Calculated properties

r²SCAN gives Zr2GeTe(01-15) (No. 160) a surface energy γ of 0.96 J/m^2.

strained cells' levels (r²SCAN, without spin-orbit coupling) predicts that La4Bi2O9 (P1) has an electron deformation potential of 1.5 eV.

r²SCAN+rVV10 predicts that the (0001) surface of InAsTe3 (R3m) has a surface energy γ of 0.15 J/m^2.

r²SCAN gives Ba4TiO6 (R-3c) a volume per atom of 17.5 Å³/atom.